| compound | symmetry | system | functional | E_strain [meV atom⁻¹] | average in-plane stress (tensile positive) [GPa] |
|---|---|---|---|---|---|
| trigonal AcLi2NaP2 | #164 | -4.5% biaxial strain in the (0001) plane, other dimensions held | LDA | 39.97 | -8.031 |
| Cu2Co2PtNi | P4/mmm | -0.5% biaxial strain in the (001) plane | EAM (force field) | 0.252 | -0.672 |